Simulation summary

Within r2SCAN+rVV10, the reaction WF6 → WF5* + F* on amorphous Al$_2$O$_3$ surface with an OH density of 7.2 nm⁻² (1.11 nm² surface unit cell) (remark: one patch of a glass that a learned potential made; other bonds change too; the saddle may be that of another motion; the slab has a lower form) is found to have a Bader charge of the reacting Al atom at the transition state of 2.62 e, a Bader charge of the reacting O atom at the transition state of -1.15 e, a Bader charge of the reacting W atom at the transition state of 3.40 e and a Bader charge of the reacting F atom at the transition state of -0.87 e.